DFT results

compound & case & method & remark & change in adsorption energy from the clean surface (positive if weaker) [eV] \\
\hline
adsorbed CH$_{2}$CH$_{2}$OH on Mo(110) with preadsorbed C$_{6}$H$_{6}$ at 1.7 per nm² & lateral cell area: 1.75 nm² & RPBE//rev-vdW-DF2 & the same calculation in rev-vdW-DF2 missed its lab check on clean surfaces; the clean surface was searched harder than the layer; the clean surface's cell may differ in width & 0.27 \\